DFT results

hexagonal La2Si3O9 (P63/m, no. 176) by DFT (r2SCAN) -> mean atomic volume 14.5 Å^3/atom